Crystal & Space group & System & Method & Remark & Result \\
\hline
ordered Y$_{3}$RhAl$_{2.5}$Ga$_{0.5}$Ge$_{2}$ & Amm2 & - & SevenNet-l3i5 (machine-learned potential) & - & Hill-averaged shear modulus G$_{H}$ 38.07 GPa; Hill-averaged Young's modulus 100.7 GPa; VRH Poisson's ratio 0.323; longitudinal acoustic velocity (polycrystalline average) 5.017 km s⁻¹; polycrystalline shear wave velocity 2.566 km s⁻¹; Debye temperature from elastic constants 316.9 K \\
ordered RbMg$_{0.5}$Zn$_{0.5}$F$_{3}$ & Fm-3m & same cell size and shape as Rb$_{2}$MgCdF$_{6}$ & PET-MAD-S 1.6 (machine-learned potential) & - & Hill-averaged shear modulus G$_{H}$ 29.15 GPa; Hill-averaged Young's modulus 72.91 GPa; elastic modulus C$_{11}$ 74.17 GPa; elastic modulus C$_{12}$ 36.03 GPa; elastic modulus C$_{44}$ 38.74 GPa; VRH Poisson's ratio 0.251 \\
Fe$_{5}$PdPt$_{6}$ & Immm & - & EAM (force field) & - & Hill-averaged shear modulus G$_{H}$ 62.24 GPa; Hill-averaged Young's modulus 171.2 GPa; VRH Poisson's ratio 0.375; longitudinal acoustic velocity (polycrystalline average) 4.365 km s⁻¹; polycrystalline shear wave velocity 1.951 km s⁻¹; Debye temperature from elastic constants 277.5 K \\
Cu2SiS4 & I-42m & - & MACE-MPA-0 (machine-learned potential) & doubtful: it relaxed to a cell whose proportions differ from the given one's by over 8% & Hill-averaged shear modulus G$_{H}$ 17.91 GPa; Hill-averaged Young's modulus 46.72 GPa; elastic modulus C$_{11}$ 52.00 GPa; elastic modulus C$_{12}$ 24.75 GPa; elastic modulus C$_{13}$ 38.12 GPa; elastic modulus C$_{33}$ 64.30 GPa \\